{"formula": "PbS2", "sg": "I4/mcm", "case": "+1% biaxial strain in the (100) plane, other dimensions held", "xc": "DFT (r2SCAN)", "avg. NN distance rNN [Å]": 2.420, "shortest S–neighbor distance in the first coordination shell [Å]": 2.075, "maximum first-shell S–neighbour separation r_max [Å]": 2.075}